formula & system & theory & remark & result \\
\hline
hydroxylated (-111) face of monoclinic-phase HfO2 with singly coordinated OH at 2.3 nm⁻² and bridging OH at 2.3 nm⁻² & band of the bend of OH bonded to two Hf (the lower in wavenumber of 2 such; 2 modes per cell) at the reacting site after the step O-H* + MoOCl4 → O-MoOCl3* + HCl, 1.3 nm² surface cell & PBEsol & not checked against measurements; other bonds also changed, which the equation doesn't show; the product may have lower forms; less sure, as it couples to atoms that were held & surface-normal component of the infrared intensity per cell 13 km/mol \\
α-quartz SiO2(0001) with a geminal silanol density of 9.7 nm⁻² & Si atom (in SiH3; bonded to 3 H, and to O of the surface) of the adsorbed product of the step O-H* + SiH3(NiPr2) → O-SiH3* + HNiPr2, surface concentration Γ = 0.70 nm⁻² & HSE06 ΔSCF on r²SCAN+rVV10 geometries & not checked against measurements; the product may have lower forms & shift in Si 2p3/2 binding energy from that of Si bonded to 3 H and N in SiH3(NiPr2) vapor 0.95 eV \\